crystal, system, functional, remark, work function (WF) of the surface with the adsorbed species [eV]
"O-precovered Ru(0001) (0.25 ML, hcp sites, 2×2)", "reacted hexafluorobutadiene (split into F (on Ru) and C4F5 (on O and Ru)), adsorbate coverage of 0.99 per nm²", r2SCAN on r2SCAN+rVV10 geometries, other products may be lower, 5.97
clean (111) surface of iridium, "reacted CoCp(CO)2 (split into C5H5Co (on Ir) and 2 × CO (on Ir)), adsorbate coverage of 0.98 per nm²", r2SCAN on r2SCAN+rVV10 geometries, other products may be lower, 4.85